Simulation summary

HISS gives nitrogen on a lattice site paired with tin on a lattice site in silicon (net spin 0 μB at charge +1 and 1 μB at charge 0) (remark: other motions may carry the capture; the carrier moves to other atoms on the way, and a lower barrier may exist; such barriers missed their lab check, and real ones can be far lower) a Marcus barrier height for electron trapping at the defect with charge +1 of 0.04 eV. HSE predicts that a zinc atom occupying a titanium lattice site in anatase titanium dioxide (I41/amd) (net spin 1 μB at charge +1 and 0 μB at charge 0) (remark: the same atoms are lower as another defect; from an extrapolated curve; such barriers missed their lab check, and real ones can be far lower) has a Marcus barrier height for electron trapping at the defect with charge +1 of 0.33 eV. DD-r²SCAN predicts that a carbon atom occupying an oxygen lattice site paired with a lanthanum atom occupying a hafnium lattice site in monoclinic hafnium oxide (P21/c) (on the O site with 3 Hf neighbours at a mean 2.08 Å, net spin 0 μB at charge +3 and 1 μB at charge +2) (remark: it has rearranged away from the named sites; such barriers missed their lab check, and real ones can be far lower) has a Marcus barrier height for electron trapping at the defect with charge +3 of 0.49 eV. HISS gives S on O's site in HfZrO4 (Pc) (on the O site with 2 Hf + 1 Zr neighbours at a mean 2.11 Å, net spin 1 μB at charge +3 and 0 μB at charge +2, in a metastable form at charge +2) (remark: one charge is never the lowest (negative U); the carrier changes its orbital on the way; the host also self-traps holes; such barriers missed their lab check, and real ones can be far lower) a Marcus hole-capture barrier, q = +2 of 0.01 eV. r²SCAN predicts that an arsenic atom occupying an oxygen lattice site in monoclinic zirconia (P21/c) (on the O site with 3 Zr neighbours at a mean 2.09 Å, net spin 1 μB at charge +6 and 0 μB at charge +5, in a metastable form at charge +5) (remark: it has rearranged away from the named sites; one charge is never the lowest (negative U); an unsure charge correction; from an extrapolated curve; such barriers missed their lab check, and real ones can be far lower) has a Marcus barrier height for electron trapping at the defect with charge +6 of 1.19 eV. HSE gives a platinum atom occupying an aluminum lattice site in aluminum nitride (net spin 3 μB at charge 0 and 2 μB at charge -1) (remark: such barriers missed their lab check, and real ones can be far lower) a Marcus barrier height for electron trapping at the defect with charge 0 of 1.89 eV, a classical barrier for hole capture at charge state -1 (configuration-coordinate diagram) of 2.27 eV and a Marcus hole-capture barrier, q = -1 of 2.00 eV. DD-r²SCAN predicts that the carbon self-interstitial paired with interstitial hydrogen in diamond (carbon) (net spin 0 μB at charge +1 and 1 μB at charge 0) (remark: such barriers missed their lab check, and real ones can be far lower) has a Marcus hole-capture barrier, q = 0 of 2.14 eV. HISS predicts that a vacancy on the arsenic sublattice paired with interstitial hydrogen in gallium arsenide (net spin 0 μB at charge 0 and 1 μB at charge -1, in a metastable form at charge 0 and -1) (remark: one charge is never the lowest (negative U); from an extrapolated curve; such barriers missed their lab check, and real ones can be far lower) has a Marcus barrier height for electron trapping at the defect with charge 0 of 0.02 eV. DD-r²SCAN gives interstitial O in hexagonal La2O3 (P-3m1) (net spin 0 μB at charge +2 and 1 μB at charge +1, in a metastable form at charge +1) (remark: one charge is never the lowest (negative U); one vibration describes it poorly; the host also self-traps holes; from an extrapolated curve; such barriers missed their lab check, and real ones can be far lower) a Marcus hole-capture barrier, q = +1 of 0.27 eV. DD-r²SCAN gives a palladium atom occupying a titanium lattice site in tetragonal strontium titanate (net spin 1 μB at charge -1 and 2 μB at charge -2) (remark: depends on the cell's size; may include a distortion of the host itself; such barriers missed their lab check, and real ones can be far lower) a Marcus barrier height for electron trapping at the defect with charge -1 of 0.01 eV and a Marcus hole-capture barrier, q = -2 of 0.27 eV. HSE gives a phosphorus atom occupying a silicon lattice site paired with a vacancy on the silicon sublattice in quartz (silica) (P3221) (net spin 0 μB at charge -1 and 1 μB at charge -2) (remark: a lower electronic state was found; one charge is never the lowest (negative U); other motions may carry the capture; one vibration describes it poorly; from an extrapolated curve; such barriers missed their lab check, and real ones can be far lower) a Marcus hole-capture barrier, q = -2 of 0.13 eV. r²SCAN gives Se on Zn's site in zinc-blende ZnSe (F-43m) (net spin 1 μB at charge +1 and 0 μB at charge 0) (remark: such barriers missed their lab check, and real ones can be far lower) a Marcus barrier height for electron trapping at the defect with charge +1 of 0.87 eV, a classical barrier for hole capture at charge state 0 (configuration-coordinate diagram) of 0.00 eV and a Marcus hole-capture barrier, q = 0 of 0.01 eV.